DFT results

| compound | space group | method | remark | result |
|---|---|---|---|---|
| monoclinic Ca$_{2}$RhNiZn | Cm | SevenNet-0 (machine-learned potential) | - | volume per atom 20.1 Å3/atom |
| orthorhombic Al$_{3}$BP$_{3}$As | Pmm2 | GFN1-xTB (tight binding) | without LO-TO splitting | maximum zone-center phonon frequency (no LO-TO splitting) 548 cm⁻¹ |